Computed values

At the PET-MAD-S 1.6 (machine-learned potential) level, monoclinic lithium yttrium bismuth telluride Li₂YBiTe₄ (space group P2/m) shows a formation energy per atom of -1.1 eV atom⁻¹.

According to rVV10, trigonal H₂P₂ZrO₆ (space group P3̄) has a formation energy per atom of -2.2 eV atom⁻¹.

At the r2SCAN level, cubic barium rhodium vanadium oxide Ba₂RhVO₆ (space group Fm3̄m) shows a formation energy per atom of -2.5 eV atom⁻¹.

At the RPA@r²SCAN level, cubic RbPN₂ (space group Fd3̄m) shows a formation energy per atom of -0.5 eV atom⁻¹.

At the LDA level, tetragonal Ti₂PtRhCu₂Al₂ (space group P4̄m2) (remark: doubtful: it includes the strain energy of another functional's geometry) shows a formation energy per atom of -0.7 eV atom⁻¹.

According to vdW-DF2, orthorhombic scandium nickel silicide Sc₂Ni₂Si (space group Immm) (remark: doubtful: it includes the strain energy of another functional's geometry) has a formation energy per atom of -0.6 eV atom⁻¹.

At the PBEsol level, trigonal VMo₂Co₉ intermetallic (space group P3̄m1) shows a formation energy per atom of -0.1 eV atom⁻¹.

At the r²SCAN+D3(BJ)-ATM level, cubic Mo₆RuAg intermetallic (space group Pm3̄) shows a formation energy per atom of 0.3 eV atom⁻¹.

According to WC, cubic CdO2 (space group Pa-3) (remark: doubtful: it includes the strain energy of another functional's geometry) has a formation energy per atom of -0.5 eV atom⁻¹.

At the MS-PBEl level, rhombohedral BaAu₂Sn intermetallic (space group R3̄m) shows a formation energy per atom of -0.6 eV atom⁻¹.

At the N12 level, Sc2PC (space group R-3m) shows a formation energy per atom of -0.7 eV atom⁻¹.

At the r2SCAN level, BaAu2O4 (space group I41/a) shows a formation energy per atom of -1.2 eV atom⁻¹.

According to MACE-MPA-0 (machine-learned potential), tetragonal BaNi₂Si₂N (space group I4/mmm) has a formation energy per atom of -0.7 eV atom⁻¹.

At the PBEsol level, MgCd3Hg2Se2Te4 (space group P1) (remark: doubtful: it relaxed to a cell whose proportions differ from the given one's by over 8%) shows a formation energy per atom of -0.4 eV atom⁻¹.

According to r2SCAN, stannite Cu2HgGeTe4 (space group I-42m) has a formation energy per atom of -0.2 eV atom⁻¹.

According to PET-OMat-S (machine-learned potential), Sn4CdSTe4 (space group R3m) has a formation energy per atom of -0.3 eV atom⁻¹.

According to LDA, D019 Ti₃In (space group P6₃/mmc) (remark: doubtful: it includes the strain energy of another functional's geometry) has a formation energy per atom of -0.2 eV atom⁻¹.

At the HSE06 level, Ca2LaTaO6 (space group C2/m) shows a formation energy per atom of -3.2 eV atom⁻¹.

According to PET-OMat-S (machine-learned potential), monoclinic calcium gold bismuth phosphide Ca₄Au₂BiP (space group P2/m) has a formation energy per atom of -0.9 eV atom⁻¹.

At the MS0 level, cubic HfAuCuAl intermetallic (space group F4̄3m) shows a formation energy per atom of -0.5 eV atom⁻¹.

At the MACE-MPA-0 (machine-learned potential) level, rhombohedral Ba₃GeS₂O₃ (space group R3m) shows a formation energy per atom of -2.1 eV atom⁻¹.

At the LDA level, monoclinic Ca₃In₃S₃ICl₂ (space group Cm) shows a formation energy per atom of -1.7 eV atom⁻¹.

At the r2SCAN level, cubic ordered Mg₀.₇₅Zn₀.₂₅Te (space group P4̄3m) shows a formation energy per atom of -0.9 eV atom⁻¹.

At the HSE06 level, hexagonal Ru₄RhAg intermetallic (space group P6̄m2) (remark: doubtful: it includes the strain energy of another functional's geometry) shows a formation energy per atom of 0.2 eV atom⁻¹.

According to MS-PBEl, monoclinic AlNbO₄ (remark: doubtful: it includes the strain energy of another functional's geometry) has a formation energy per atom of -2.8 eV atom⁻¹.

According to HSE06, orthorhombic Be₂HgSSe₂ (space group Cmc2₁) has a formation energy per atom of -0.7 eV atom⁻¹.

At the r2SCAN level, rhombohedral VWCN (space group R3̄m) shows a formation energy per atom of -0.4 eV atom⁻¹.

At the PBEsol level, orthorhombic AlCoCuNi intermetallic (space group Pmmm) shows a formation energy per atom of -0.3 eV atom⁻¹.

At the r2SCAN level, trigonal cadmium zinc oxide CdZn₂O₃ (space group P3m1) shows a formation energy per atom of -1.4 eV atom⁻¹.

At the LDA level, ZrTi3C2 (space group Pm) shows a formation energy per atom of -0.7 eV atom⁻¹.

At the r2SCAN level, monoclinic ordered Mg₀.₂₅Zn₀.₇₅Se₀.₅Te₀.₅ (space group Pm) shows a formation energy per atom of -0.8 eV atom⁻¹.

According to HSE06, MgCd4S5 (space group R3m) has a formation energy per atom of -0.9 eV atom⁻¹.